compound  method  remark  maximum local magnetic moment [μB]  μ_0M [T]  min(E_non-FM) − E_FM [meV per magnetic atom]  measured
orthorhombic perovskite samarium orthoferrite  r²SCAN  4f moments left out  3.80  0.00  -290  saturation magnetisation 0.00842 T (orthoferrite (perovskite), 298 K, weak net moment of canted antiferromagnet)